formula & symmetry & system & theory & theoretical bandgap [eV] \\
\hline
Sc$_{3}$IrGa$_{5}$ & P$\bar{6}$2m & (10$\bar{1}$0)-oriented surface, 17.1 Å film & HISS & 0.0 \\
V$_{5}$Al$_{2}$ & C2/m & (100)-oriented surface, 4.6 Å film & DFT-HSE06 & 0.0 \\